Computed values

YPbCsCl6 (No. 149)
functional: r2SCAN+rVV10
density-of-states mass of conduction electrons: 3.5 m_e
conduction band effective density of states Nc at 300 K: 1.6e+20 per cm³
spacing of the two lowest CBs: 0.05 eV
hole effective mass: 9.0 m_e
valence band DOS mass: 8.7 m_e
effective density of states in the valence band at 300 K: 6.4e+20 per cm³